r²SCAN+rVV10 run on Pnma GeS(100) on F-43m NbRuSb(110) finished: work of separation = 1.31 J/m², shortest distance across = 2.41 Å, interface dipole = -0.07 eV
r²SCAN+rVV10 run on In(101) on TiO2(110) (brookite structure) (remark: this method failed a lab check: a work of adhesion's change between two substrates) finished: work of separation = 0.58 J/m², work of adhesion (at most twice the metal's surface energy) = 0.58 J/m², contact angle = 83 degrees
r²SCAN run on Pt2Si/Si(100), with Bi segregated at the interface finished: interface energy = 0.77 J/m²
r²SCAN+rVV10 with HSE06 band edges run on Fm-3m NdTe(100) on Pbcn AlTaO4(001) (remark: this method failed a lab check: a barrier's change between two metals on one substrate; 4f levels left out) finished: electron barrier = 0.23 eV, hole barrier = 4.75 eV
r²SCAN run on WS2 monolayer covered by a-Ge0.6Zr0.4O2 (remark: a learned potential made the glass; this method failed its lab check) finished: insulator density = 4.156 g/cm³, insulator's optical permittivity = 3.186
HSE06+SOC run on Hg0.3125Zn0.5Mg0.1875Se–Mg0.875Cd0.125Se heterointerface (substrate: InP(110)) finished: electron barrier from the first layer into the second = 1.004 eV, hole barrier from the first layer into the second = 0.695 eV, computed first layer's gap = 1.456 eV, computed second layer's gap = 3.155 eV
HSE06 run on Ga in place of Ge at the interface of GeO2 on Ge(111), 1.79×10¹⁴ per cm² (remark: energies inside the insulator are largely the cost of charging the slab; an idealized interface; this method failed its lab check) finished: energy relative to the main interface site (in place of Ge, in the interior of Ge) = 0.22 eV, energy relative to the main interface site (in place of Ge, in the first atomic layer of Ge) = 0.00 eV
r²SCAN+rVV10 with HSE06 band edges run on K2S(111)/MnS(100) heterojunction finished: valence offset (film less substrate) = 1.22 eV, conduction offset (film less substrate) = 1.76 eV
r²SCAN+rVV10 run on ZnAs(010) on SrTiO3(110) finished: work of separation = 0.45 J/m², shortest distance across = 1.82 Å, interface dipole = 0.04 eV
r²SCAN+rVV10 run on ScNi2(110) on CdSnAs2(110) finished: shortest distance across = 2.29 Å, interface dipole = -0.45 eV
r²SCAN run on Ni5Ga3/InAlP2(001) finished: interface energy = 0.78 J/m²
r²SCAN+rVV10 run on LuN(100) on MnSe(100) finished: work of separation = 0.82 J/m², shortest distance across = 2.02 Å, interface dipole = -0.92 eV